Compound & Symmetry & Case & Theory & Calculated smallest direct gap [eV] \\
\hline
tetragonal AlBN$_{2}$ & P$\bar{4}$m2 & +2.25% shear deformation between [100] and [001] & hybrid DFT (HSE06) & 4.440 \\